Simulation summary

Ag5Al2 in I4/mmm (5 GPa) was studied in HSE, where its calculated VBM–CBM gap equals 0.0 eV.
scandium orthotantalate in P2_12_12 was studied in DD-r2SCANH, where its calculated VBM–CBM gap equals 5.3 eV.
ordered K1.75Na0.25O in Imm2 was studied in HSE, where its calculated VBM–CBM gap equals 1.9 eV.
Within HSE, Pb5Se6Sn in P-3m1 ([0001] axis strained uniaxially by +2%) is found to have a calculated VBM–CBM gap of 0.4 eV.
Within HSE, Pd2Cu13 in P-1 (+3% biaxial strain in the (001) plane) is found to have a calculated VBM–CBM gap of 0.0 eV.
Within r²SCAN, BaSr3Cd4Bi4S2 in Amm2 (at 3 GPa) is found to have a calculated VBM–CBM gap of 0.0 eV.
Within PBEsol+DMFT, ZrNi2As2 in I4/mmm (on the lattice of ZrNi2P2) is found to have a calculated VBM–CBM gap of 0.0 eV.
NTi6Y2 in P-3m1 was studied in GGA-PBEsol, where its calculated VBM–CBM gap equals 0.0 eV.
AgCa2Co3 in R-3m was studied in HSE, where its calculated VBM–CBM gap equals 0.0 eV.
Within r²SCAN, aluminium niobate in P2_12_12 is found to have a calculated VBM–CBM gap of 2.7 eV.
CsF6MgSc in P312 was studied in HSE, where its calculated VBM–CBM gap equals 8.9 eV.
Within LDA, AlCo2Si2 in P-3m1 is found to have a calculated VBM–CBM gap of 0.0 eV.
ordered ZrS0.2Se1.8 in P3m1 was studied in LDA, where its calculated VBM–CBM gap equals 0.2 eV.
Within HISS, Ge6Mn6Zr in P6/mmm (all spins aligned parallel) is found to have a calculated VBM–CBM gap of 0.0 eV.
Within SOGGA11-X, ordered Sc0.4In0.2Ga0.4N in P-1 is found to have a calculated VBM–CBM gap of 4.7 eV.
Within GGA-PBEsol, IrAsTe in Pca21 (-2.25% uniaxial strain along [010], other dimensions held) is found to have a calculated VBM–CBM gap of 0.6 eV.
Within r²SCAN, Au2Rh2Y3Zn in Ama2 (+4.5% [100]/[001] shear strain) is found to have a calculated VBM–CBM gap of 0.0 eV.
Within PBEsol+DMFT, MnO6Pb2Pt in R-3 is found to have a calculated VBM–CBM gap of 0.4 eV.
PuRh2Si2 in I4/mmm ((100)-plane biaxial strain: +3%) was studied in r²SCAN (remark: not the ground state), where its calculated VBM–CBM gap equals 0.0 eV.
tetragonal barium tungsten oxide (C2/c before relaxation) was studied in HSE (remark: doubtful: a label or description may not fit the structure that was computed), where its calculated VBM–CBM gap equals 6.2 eV.
Within HSEsol, Ta3NbW2C3 in P3m1 (P3m1 order with 12% unlike pairs) is found to have a calculated VBM–CBM gap of 0.0 eV.
PtS6SnTi in P3m1 ((0001)-plane biaxial strain: +1.6%) was studied in HSE, where its calculated VBM–CBM gap equals 0.9 eV.
C9H5N in P-1 (1.5 GPa) was studied in DSH (remark: doubtful: the k-mesh, or the interpolation on it, may be too coarse), where its calculated VBM–CBM gap equals 4.6 eV.
BaK2O4Pt in I-4m2 was studied in r²SCAN, where its calculated VBM–CBM gap equals 0.0 eV.
CaCu2GaY in Imm2 was studied in LDA, where its calculated VBM–CBM gap equals 0.0 eV.
Within evGW0@r2SCAN, ordered Ta1.5Nb0.5O5 in P1 ([100] axis strained uniaxially by +3%) is found to have a calculated VBM–CBM gap of 4.7 eV.
Within BEEF-vdW, UCo2Ni2Pb in Imm2 is found to have a calculated VBM–CBM gap of 0.0 eV.
Within HSE06@PBE, ordered In0.125Ga0.875Se0.875S0.125 in P3m1 ((0001) biaxial strain, ε_∥ = +3%, ε_⊥ = 0) is found to have a calculated VBM–CBM gap of 1.0 eV.
Within optB86b-vdW, C9H8ClNO3 in P-1 (at 3 GPa) is found to have a calculated VBM–CBM gap of 2.8 eV.
C16H10HgN4S4 in C2 was studied in r2SCAN+rVV10, where its calculated VBM–CBM gap equals 2.8 eV.
Within GW (G₀W₀@PBEsol), ordered Ge0.5Sn0.25Si0.25O2 in Pmmm ([001] axis strained uniaxially by +2%) is found to have a calculated VBM–CBM gap of 3.6 eV.
Within LC-ωPBE, ordered CdS0.125Se0.25Te0.625 in Pmm2 (remark: doubtful: differences from other cells or methods may come from unequal k-meshes, smearings or other settings) is found to have a calculated VBM–CBM gap of 5.8 eV.